At the r2SCAN + a Boltzmann-Landauer line model level, a polycrystalline fluorite CoSi2 interconnect line with no liner (trench twice as deep as wide, 295 K, diffuse walls, grains as long as the conductor is wide) (remark: not checked against measurements; some of the line model's inputs missed their lab checks; the comparison may favor copper; the grain boundaries' resistance may not be converged; a grain boundary is taken without spin, though a magnetic state lies lower; the grain boundaries' resistance may depend on the cell) shows a line resistance relative to a Cu line with a 1 nm liner, 10 nm wide trench of 3.08, a line resistance relative to a Cu line with a 1 nm liner, 20 nm wide trench of 3.94 and a line resistance relative to a Cu line with a 1 nm liner, 50 nm wide trench of 4.65.
According to r2SCAN + a Boltzmann-Landauer line model, a polycrystalline θ-CuAl2 interconnect line with a 1 nm nonconducting liner (trench twice as deep as wide, 295 K, diffuse walls, grains as long as the conductor is wide) (remark: not checked against measurements; some of the line model's inputs missed their lab checks; the comparison may favor copper; the grain boundaries' resistance may not be converged) has a line resistance relative to a Cu line with a 1 nm liner, 10 nm wide trench of 2.46, a line resistance relative to a Cu line with a 1 nm liner, 20 nm wide trench of 2.57 and a line resistance relative to a Cu line with a 1 nm liner, 50 nm wide trench of 2.82.
At the r2SCAN + a Boltzmann-Landauer line model level, a polycrystalline L12 Al3Sc interconnect line with a 1 nm nonconducting liner (aspect ratio of 2, T = 295 K, totally diffuse walls, grain length matching line width) (remark: not checked against measurements; some of the line model's inputs missed their lab checks; the comparison may favor copper; the grain boundaries' resistance may depend on the cell) shows a line resistance relative to a Cu line with a 1 nm liner, 10 nm wide trench of 4.22, a line resistance relative to a Cu line with a 1 nm liner, 20 nm wide trench of 4.08 and a line resistance relative to a Cu line with a 1 nm liner, 50 nm wide trench of 3.95.
According to r2SCAN + a Boltzmann-Landauer line model, a polycrystalline CsCl-type NiAl interconnect line with no liner (trench twice as deep as wide, 295 K, diffuse walls, grains as long as the conductor is wide) (remark: not checked against measurements; some of the line model's inputs missed their lab checks; the comparison may favor copper; the grain boundaries' resistance may not be converged; the grain boundaries' resistance may depend on the cell) has a line resistance relative to a Cu line with a 1 nm liner, 10 nm wide trench of 1.50, a line resistance relative to a Cu line with a 1 nm liner, 20 nm wide trench of 2.03 and a line resistance relative to a Cu line with a 1 nm liner, 50 nm wide trench of 2.55.
According to r2SCAN + a Boltzmann-Landauer line model, a polycrystalline fluorite NiSi2 interconnect line with a 1 nm nonconducting liner (aspect ratio of 2, T = 295 K, totally diffuse walls, grain length matching line width) (remark: not checked against measurements; some of the line model's inputs missed their lab checks; the comparison may favor copper; the grain boundaries' resistance may not be converged) has a line resistance relative to a Cu line with a 1 nm liner, 10 nm wide trench of 7.64, a line resistance relative to a Cu line with a 1 nm liner, 20 nm wide trench of 7.40 and a line resistance relative to a Cu line with a 1 nm liner, 50 nm wide trench of 7.26.